{"compound": "monoclinic HfO2", "space_group": "P21/c", "system": "Al on Hf's site next to interstitial F, charge -1, spin 1/2, about C1 symmetry, nucleus: Hf with 8 O at 2.04 to 2.33 Å, 2.22 Å from the atom with the most spin", "method": "r²SCAN on HSE06 geometries", "remark": "this charge is never the stable one", "atomic spin population (Voronoi partitioning) [electrons]": -0.012}
{"compound": "gas-phase reaction InCl2(OtBu) → InCl2(OH) + Me2C=CH2", "method": "transition-state theory on PBE0-D3(BJ)", "remark": "not checked against measurements", "base-10 logarithm of the high-pressure limiting rate constant (in s⁻¹) at 200 °C": -10.7, "base-10 logarithm of the high-pressure limiting rate constant (in s⁻¹) at 300 °C": -6.3, "base-10 logarithm of the high-pressure limiting rate constant (in s⁻¹) at 400 °C": -3.2}
{"compound": "Ge substituting for one Sc atom at a depth of 4.8 Å in Sc-terminated ScSi(010)", "system": "axes c < a < b", "method": "r²SCAN+rVV10 on rescaled rev-vdW-DF2 geometries", "remark": "the same calculation in rev-vdW-DF2 missed its lab check on pure metals; run without spin, though it may be magnetic", "E_sub (Ge replacing Sc, solid Ge and Sc as references) [eV]": 3.58}
{"compound": "antipolar Pbca phase of ZrO2 with Gd substituted on 18.8% of the cation sites and 4.69% of the O sites vacant for charge compensation", "system": "stress-free, one quasi-random Zr26Gd6O61 cell", "method": "LDA", "remark": "not checked against measurements; the polar phase is strongly distorted; a more distorted form of the stress-free polar phase is lower; the antipolar phase is strongly distorted; a more distorted form of the stress-free antipolar phase is lower", "energy above the polar orthorhombic phase (Pca2_1) [meV per formula unit]": -13.6}
{"compound": "bare W(110)", "system": "reaction [C2H5O]* + HfCl4 → Cl* + [C2H5O]HfCl3 at a full inhibitor layer of ethanol (bound by EtOH → C2H5O* + ½ H2; 6.7 per nm²), 1.48 nm² cell, gas at 10 Pa", "method": "transition-state theory on rev-vdW-DF2//r²SCAN+rVV10", "remark": "not checked against measurements; a higher saddle may lie on the way; a lower path may exist; an unconfirmed saddle; the separated products may be too high; with estimated vibrations", "log10 of the net rate per site in s⁻¹ at 150 °C, for this reaction in the absence of competing ones": -20.6, "log10 of the net rate per site in s⁻¹ at 250 °C, for this reaction in the absence of competing ones": -16.9, "log10 of the net rate per site in s⁻¹ at 350 °C, for this reaction in the absence of competing ones": -14.3}
{"compound": "TiF on the Si-terminated (111) surface of C54-phase TiSi2", "method": "rev-vdW-DF2", "sum of net atomic Bader charges over the adsorbate [e]": 0.77, "adsorbate-induced work function change, one adsorbate per 1.36 nm² [eV]": 0.32, "highest adsorbate normal-mode frequency (harmonic approximation) [cm^-1]": 678}
{"compound": "isolated neutral Ne–Re atom pair", "system": "lowest electronic state found, the interaction energy over the bare nuclei's repulsion", "method": "scalar-relativistic r²SCAN", "remark": "not checked against measurements; lacks spin-orbit coupling, which matters here", "screening function at r = 0.9 Å": 0.0104, "screening function at r = 1 Å": 0.00742, "screening function at r = 1.1 Å": 0.00529, "screening function at r = 1.2 Å": 0.00377, "screening function at r = 1.3 Å": 0.00262, "screening function at r = 1.4 Å": 0.00184}
{"compound": "gaseous WCl5⁻", "system": "triplet, anion of: tungsten pentachloride", "method": "PBE0-D3(BJ)//ωB97X-D3(BJ)", "remark": "the singlet is spin-contaminated, so the true gap is probably about twice this", "singlet–triplet electronic energy gap (ES − ET) [eV]": 0.34}